Q: What does DFT-HSE06 give for C12H8CdCl2N2 [C2/c]?
A: The theoretical minimum direct band gap is 3.55 eV and the theoretical band gap with SOC is 3.53 eV.

Task: estimate the r2SCAN+rVV10 result for Sb8Se9 [R-3m].
Answer: imaginary part of the interband dielectric function at 3 eV 26 and imaginary part of the interband dielectric function at 5 eV 4.2

Q: What does r2SCAN shifted to the HSE06 gap give for Ca3SiO4Cl2 [P21/c]?
A: The direct-transition absorption onset at α = 1 × 10⁴ cm⁻¹ is 6.57 eV, the theoretical E_onset − Eg is 0.28 eV, the direct-transition absorption onset at α = 10 × 10⁴ cm⁻¹ is 7.20 eV, the direct contribution to the absorption coefficient at 589 nm is 0.00 per μm and the theoretical maximum power conversion efficiency of a 0.5 μm thick solar cell from direct absorption is 0.0 %.

Task: estimate the DFT-r2SCAN result for SrIr6SiSb3 [P-6m2].
Answer: D(EF) 0.34 per eV per atom